Formula; Space group; Case; Theory; Remark; Result
tetragonal Hf3ZrC2N2; P4mm; -; HSE12s; -; volume 12.1 Å³/atom
tetragonal ordered InP0.4Sb0.6; I-4m2; -; PET-OMat-S+D3(BJ) (machine-learned potential); -; lowest optical phonon at the zone centre (negative if imaginary) 31.60 cm⁻¹
hexagonal K3P; P63/mmc; -; HSE06@PBE; -; calculated smallest direct gap 0.999 eV
cubic TiTaCr4; F-43m; (110) plane strained biaxially by -1%; HSE06; -; "density of states within about 0.2 eV of the Fermi level 0.397 states/eV per atom; energy relative to the unstrained cell 2.978 meV/atom; mean in-plane stress, positive in tension -3.878 GPa"
tetragonal HfNi3Zn4; I4/mmm; with the lattice vectors of HfTi3Zn4; PBEsol; -; calculated band gap 0.00 eV
orthorhombic Zn3SSeTe; Imm2; -; r2SCAN; -; volume 23.5 Å³/atom
monoclinic NaTlFe2S4; Cm; -; PBEsol+DMFT; not the ground state; "largest lasting moment of a d shell in the paramagnet 0.871 μB; largest instantaneous moment of a d shell 2.000 μB; mass enhancement of the quasiparticles 1.909"
orthorhombic PtGe2; Pnnm; -; r²SCAN+rVV10; doubtful: it includes the strain energy of another functional's geometry; formation energy -0.34 eV/atom